AM05 run on Cd3SeTe2 in P6_3mc, no. 186 (remark: doubtful: it includes the strain energy of another functional's geometry) finished: formation energy per atom = -0.42 eV/atom